Computed values

Crystal & Case & Theory & Remark & Lower limit of log10 of the uptake rate on Mo(110) over that on SiO2 (250 °C) & Upper limit of log10 of the uptake rate on Mo(110) over that on SiO2 (250 °C) \\
\hline
Mo(110) (clean) vs. a-SiO₂ (4.1 OH nm⁻²) & initial uptake of MoCl5 after the inhibitor methanesulfonic acid (100 Pa; a layer with a one-molecule gap in each cell wherever it stays), precursor at 10 Pa & transition-state theory on optB88-vdW//r2SCAN+rVV10 (no better than guessing on published processes) & r2SCAN+rVV10 missed its lab check on sticking probabilities; first steps on ideal surfaces, not a film's selectivity; one patch of a glass that a learned potential made; the limits are for a further step that takes 1 s or no time; the slab has a lower form; this approach missed its lab check on selectivity; uptake on Mo(110) is rough & 8.0 & 11.5 \\